Calculated properties

## Y<sub>3</sub>Ir<sub>2</sub>Si<sub>2</sub> (space group Cmcm)
r²SCAN results
reflectance at 450 nm: 45 %
reflectance at 550 nm: 46 %
reflectance at 633 nm: 50 %
reflectance at 650 nm: 50 %

## SrPtGa (space group Pnma)
r²SCAN results
real part of the dielectric constant at a wavelength of 633 nm: 0.28
ε<sub>2</sub> at 633 nm: 14

## BaSrSb2 (space group Cm)
r2SCAN+rVV10 results
N(E<sub>F</sub>): 0.12 per eV per atom

## BaVF<sub>6</sub> (space group C2/m)
r2SCAN+U results
V–F nearest-neighbor distance: 1.84 Å
Ba–F nearest-neighbor distance: 2.76 Å